With r2SCAN, we obtain for a (001)-oriented surface of CrB-type GeY (#63) an E<sub>vac</sub> − E<sub>F</sub> of 3.18 eV.
With r²SCAN+rVV10, we obtain for a (310)-oriented surface of scandium zirconium oxide Sc<sub>4</sub>ZrO (#15) a γ<sub>surf</sub> of 1.65 J/m2.